Simulation summary

When a hexagonal Cd(0001) contact to orthorhombic Ca2Ga2O5(010) is calculated with r2SCAN+rVV10 with HSE06 band edges (remark: this method failed a lab check: a barrier's change between two metals on one substrate), the Schottky barrier height for electrons is 0.745 eV and the Schottky barrier height for holes is 3.26 eV. When NiSi on Si(001), with segregated Ge is calculated with r2SCAN with HSE06 band edges (remark: this method failed a lab check: a barrier's change on adding atoms), the Schottky barrier height for electrons is 0.560 eV and the Schottky barrier height for holes is 0.559 eV. We ran r2SCAN+rVV10 with HSE06 band edges on a tetragonal MoO2(101) contact to ferroelectric orthorhombic HfO2(210) (remark: this method failed a lab check: a barrier's change between two metals on one substrate) and found that its Schottky barrier height for electrons is 2.32 eV and its Schottky barrier height for holes is 3.72 eV. When a tetragonal W5Si3(100) contact to wurtz-stannite AgCd2GaS4(100) is calculated with r2SCAN+rVV10 with HSE06 band edges (remark: this method failed a lab check: a barrier's change between two metals on one substrate), the Schottky barrier height for electrons is 0.764 eV and the Schottky barrier height for holes is 1.46 eV. When a rhombohedral Sb(0001) contact to cubic CsAu(110) is calculated with r2SCAN+rVV10 with HSE06 band edges (remark: this method failed a lab check: a barrier's change between two metals on one substrate), the Schottky barrier height for electrons is -0.0698 eV and the Schottky barrier height for holes is 1.14 eV. When I4/mmm MoSi2(101) on P3121 BaZnO2(10-10) is calculated with r2SCAN+rVV10 with HSE06 band edges (remark: this method failed a lab check: a barrier's change between two metals on one substrate), the Schottky barrier height for electrons is 0.855 eV and the Schottky barrier height for holes is 3.12 eV. When Ag(110)/WSi2N4 monolayer is calculated with r2SCAN+rVV10 with HSE06 band edges (remark: this method failed a lab check: a barrier's change between two contacts, against spectra), the Schottky barrier height for electrons is 0.525 eV and the Schottky barrier height for holes is 2.17 eV. We ran r2SCAN+rVV10 with HSE06 band edges on a cubic PdCu3(100) contact to monoclinic BiVO4(010) (remark: this method failed a lab check: a barrier's change between two metals on one substrate) and found that its Schottky barrier height for electrons is 0.323 eV and its Schottky barrier height for holes is 2.82 eV.